- AlN(0001) slab with a mixed top termination of 75% Al–NH2 and 25% Al–NH3, F atom (bonded to Al of the surface; accepting an H bond from N) of reacted XeF2 (split into Xe (with no bond to the surface), F (with no bond to the surface) and F (on Al)), adsorption density 1.00 nm⁻²: r2SCAN+rVV10 (remark: the slab has an unscreened polarization field; other products may be lower) F–Al bond length to the surface 1.71 Å, H···A hydrogen-bond length (accepted from N) 2.01 Å, z coordinate relative to the highest non-hydrogen atom of the slab without adsorbate -0.2 Å
- non-crystalline In-Zn oxide of metal composition In:Zn = 2:1, In atom (neighbours O at 2.09, 2.10, 2.12, 2.16 and 2.24 Å; nearest metal In at 3.06 Å; 2.15 Å from the defect) at an O vacancy (charge +1; the missing O was bonded to 3 In and 1 Zn; nearest metals In at 1.8 Å, In at 2.2 Å, Zn at 2.2 Å, In at 2.8 Å and In at 3.6 Å): HSE06 on r2SCAN geometries (remark: a learned potential made the glass; it may ionize in a larger cell; this form is never the stable one in HSE06) s-like net spin within the atom's PAW radius 0.014 electrons, p-electron spin moment of the atom within its PAW sphere 0.015 electrons, n_d↑ − n_d↓ in the atom's PAW sphere 0.008 electrons
- 2% biaxially tensile-strained free-standing ML 2H-MoS2 containing one Nb_Mo defect: r2SCAN+rVV10 favoured charge state q for E_F in the middle of the gap -1 e
- amorphous indium gallium zinc oxide with an atomic ratio of In:Ga:Zn = 1:1:2, O atom (bonded to 2 In and 2 Zn; 3.12 Å from the defect) at an O vacancy (charge +2; the missing O was bonded to 2 In and 2 Zn; nearest metals Zn at 2.0 Å, In at 2.4 Å, In at 2.4 Å, Zn at 3.0 Å and Ga at 3.4 Å): DFT (r2SCAN) (remark: not checked against measurements; a learned potential made the glass; includes a lasting rearrangement of the glass; without the cell's charged background, about 0.2 eV higher per unit of positive charge; with the core hole its sign may differ) O 1s binding energy shift in the initial-state approximation, relative to the O mean in the pristine film 0.18 eV, change in the atom's initial-state O 1s binding energy on introducing the defect 0.11 eV
- titanium(III) nitride (space group Fm-3m), S at an interstitial site, lowest-energy site, S kicks out N and occupies its site, S coordinated by 6 Ti and 6 N, host N displaced off-lattice, S referenced to gas-phase S2: PBEsol on rescaled r2SCAN geometries (remark: not checked against measurements; the small cell strains the interstitial, raising its energy) E_sol (no ZPE) 6.46 eV, zero-point-corrected dissolution energy (zero-point term from r²SCAN) 6.51 eV
- SiICH3/TiSi(210) (Si termination, lattice parameters b < c < a): RPBE//rev-vdW-DF2 (remark: the same calculation in rev-vdW-DF2 missed its lab check; some starts fell apart, so it may be short-lived) E_f (vs. CH4(g), SiH4(g), HI(g), H2(g)) -0.60 eV
- the gas-phase reaction GaCl → Ga + Cl: a collision-limit estimate on ωB97M-V//PBE0-D3(BJ) (remark: not checked against measurements) log10 of an upper bound on the high-pressure rate constant in s⁻¹ at 200 °C -36.1, log10 of an upper bound on the high-pressure rate constant in s⁻¹ at 300 °C -27.2, log10 of an upper bound on the high-pressure rate constant in s⁻¹ at 400 °C -20.9
- Ga2O3 in the amorphous state, Ga atom (neighbours O at 1.86, 1.86, 1.87 and 1.90 Å; nearest metal Ga at 2.85 Å), melt-quench model no. 3, without defects: LAK ΔSCF on r2SCAN geometries (remark: not checked against measurements; a learned potential made the glass) Ga 2p binding energy relative to the average for gallium in the defect-free film 0.22 eV
- Si3N4(0001) (β phase, NH2: 6.0 nm⁻², NH: 6.0 nm⁻²), surface N atom (bonded to 2 Si, and to Ga of the adsorbate; 1.4 Å below the adsorbate-free surface's top heavy atom) beside the adsorbed product of the step N-GaEt2* + NH3 → N-GaEt(NH2)* + C2H6 (earlier: GaEt3 binds at N-H and loses Et as C2H6), adsorption density 0.67 nm⁻²: HSE06 ΔSCF on r2SCAN+rVV10 geometries (remark: its lab check passed, but had no case like this; the product may have lower forms) N 1s BE (vs. E_vac of the adsorbate-free surface, one-point calibration to experiment) 400.19 eV, N 1s binding energy shift relative to the substrate peak -0.25 eV
- elemental tantalum (space group Im-3m), free-standing 1.15 nm thick (111) film, at 300 K, for charge transport in the [1-21] direction in a slab of 12 atomic planes: DFT (r2SCAN) (remark: not checked against measurements; magnetic here, unlike the bulk, perhaps spuriously; functionals differ widely on its moments) ballistic conductance per unit width for a Fermi level shift of -0.2 eV 9.58 G₀/nm, ballistic conductance per unit width for a Fermi level shift of -0.1 eV 7.53 G₀/nm, ballistic conductance per unit width for a Fermi level shift of +0.1 eV 5.45 G₀/nm, ballistic conductance per unit width for a Fermi level shift of +0.2 eV 6.25 G₀/nm
- a-Ta2O5 slab with 4.7 surface OH per nm², HfCl4 adsorbed on a full inhibitor layer of acetylacetone (enol) (bound by Hacac + OH* → C5H7O2* + H2O; 3.1 per nm²), 1.27 nm² supercell: rev-vdW-DF2//r2SCAN+rVV10 (remark: not checked against measurements; one patch of a glass that a learned potential made; the slab has a lower form) energy change on adsorption of the intact molecule (negative if bound) -1.51 eV
- amorphous InGaZnO4 cooled from the melt at 270 K/ps, metal atom (of those within 4 Å) whose 1s level changes most at interstitial H (charge +1): HSE06 ΔSCF on r2SCAN geometries (remark: not checked against measurements; a learned potential made the glass; without the cell's charged background, about 0.2 eV higher per unit of positive charge; some sites include a lasting rearrangement of the glass) minimum In 3d core-level binding-energy shift over 8 In sites (relative to the In mean in the defect-free film) -0.07 eV, In 3d chemical shift with respect to the average In 3d binding energy in the defect-free film, highest of 8 sites where that atom is indium 0.81 eV, site-averaged In 3d CLS in 5-fold oxygen coordination (3 sites, site BE minus mean In BE in the defect-free film) 0.44 eV, site-averaged In 3d CLS in 6-fold oxygen coordination (4 sites, site BE minus mean In BE in the defect-free film) 0.08 eV, Zn 2p binding energy minus its mean value in the defect-free film (averaged over 12 Zn sites) 0.45 eV, minimum Zn 2p core-level binding-energy shift over 12 Zn sites (relative to the Zn mean in the defect-free film) -0.05 eV
- polar Pca2₁ ZrO2 with cation-site La and anion-site H fractions of 6.25% and 3.12% respectively, relaxed lattice parameters and positions (zero stress), one Zr30La2O62H2 SQS, no configurational averaging: r2SCAN+rVV10 (remark: not checked against measurements) polycrystalline bulk modulus in the Hill approximation 197 GPa, arithmetic mean of the Voigt and Reuss shear moduli 100 GPa
- AlCl3 precursor or reactant on an unpassivated α-Al2O3(0001) surface, coverage 0.73 × 10¹⁴ cm⁻², molecular state: r2SCAN+rVV10 (remark: not checked against measurements; counts from the monomer, though the vapour can be largely dimers) E_ad (negative values indicate attraction to the surface) -5.70 eV
- diamond cubic Si (space group Fd-3m), Fe on Si's site, charge -1, 1 unpaired electron: PBEsol (partly with r2SCAN force constants) + T-matrix (remark: not checked against measurements; leaves out scattering by the defect's spin or reorientation; rough, as its electronic state depends on the k-points) phonon-scattering resonance frequency f_res 1.6 THz
- gas-phase reaction BH2(NEt2) → BH2(NHEt) + C2H4: PBE0-D3(BJ) magnitude of the imaginary frequency at the transition state 2203 cm^-1, d_TS(C-H), breaking bond 1.420 Å, d_TS(N-C), breaking bond 2.001 Å, N···H separation in the TS structure for the nascent bond 1.352 Å